DFT results

Within HSE, Be on Si's site in 4H-SiC [P63mc] (4H polytype, charge -1, spin 1/2, on the hexagonal site of Si, about Cs symmetry, nucleus: Si with 4 C at 1.85 to 1.90 Å, 1.85 Å from the atom with the most spin, mean of 2 alike) (remark: the isotropic part lacks core polarization) is found to have a ²⁹Si A-tensor principal component of least magnitude of 25.8 MHz, a ²⁹Si principal hyperfine coupling constant (intermediate in magnitude) of 27.0 MHz and a silicon-29 hyperfine interaction along the principal axis of strongest coupling of 28.8 MHz.